Q: What does r2SCAN+rVV10 give for an adsorbed Ni 2-mer on O-modified W(110) (2×1 adlayer, θ = 1/2, threefold-coordinated sites) (minimum-energy surface-parallel geometry)?
A: The shortest Ni-Ni distance within the cluster is 2.52 Å, the shortest distance to a surface W atom is 2.35 Å, the net Bader charge on the cluster is -0.35 e, the net Hirshfeld spin moment on the cluster is 0.0 μB and the adhesion energy against the free cluster frozen in this shape (positive if bound) is 6.33 eV.